Au2RuY8 in C2/m, #12 by r2SCAN meta-GGA -> plasma frequency 1.82 eV, rms Fermi velocity 2.30 ×10⁵ m/s, resistivity times mean free path 35.7 ×10⁻¹⁶ Ω m², lowest plasma frequency 1.62 eV, highest plasma frequency 1.98 eV, resistivity times mean free path along best axis 30.1 ×10⁻¹⁶ Ω m²
LaPd2Cu3 in P6/mmm by r2SCAN meta-GGA -> plasma frequency 3.46 eV, rms Fermi velocity 5.77 ×10⁵ m/s, resistivity times mean free path 25.8 ×10⁻¹⁶ Ω m², lowest plasma frequency 3.29 eV, highest plasma frequency 3.79 eV, resistivity times mean free path along best axis 23.2 ×10⁻¹⁶ Ω m²